Compound & Space group & Case & Method & Remark & Result \\
\hline
Ti3Se & Cmcm & on the lattice of Ti3S & HSE06 & - & lowest ω_opt(Γ) (< 0 if imaginary) 118.4 cm⁻¹ \\
K2Cd2OSe2 & C2/m & -1.5% biaxial strain in the (010) plane & HSE06 & - & lowest ω_opt(Γ) (< 0 if imaginary) 65.46 cm⁻¹ \\
NiAuIn & Imma & - & r2SCAN & without LO-TO splitting & highest-frequency Γ mode without LO–TO splitting 247 cm⁻¹ \\
Nb2W3Co4 & P-3m1 & - & SevenNet-0 (machine-learned potential) & without LO-TO splitting & highest-frequency Γ mode without LO–TO splitting 248 cm⁻¹ \\
SnSi4C & Imm2 & - & HSE06 & - & E_f 0.4 eV/atom \\
TlGeSbCl6 & P312 & - & PBEsol & - & Θ_D (elastic) 125.9 K \\
ordered GaAs0.8Sb0.2 & Imm2 & - & PET-OMAD-S (machine-learned potential) & - & volume per atom 24 Å³/atom \\
Ga4N3P & Cm & - & r2SCAN & - & E_f -0.4 eV/atom \\